| formula | space group | functional | result |
|---|---|---|---|
| Fr2LiTlF6 | Fm-3m | r2SCAN shifted to the HSE06 gap+SOC | n(0) 1.63; high-frequency dielectric constant 2.67; refractive index at 589 nm 1.65; V_d 49; direct absorption onset at α = 1 μm⁻¹ 4.80 eV; theoretical absorption edge offset above E_g 0.16 eV |
| sodium niobate | Pnma | r2SCAN shifted to the HSE06 gap | n(0) 2.23; high-frequency dielectric constant 4.99; refractive index at 589 nm 2.34; Δn (long-wavelength limit) 0.011; birefringence at a wavelength of 589 nm 0.015; V_d 16 |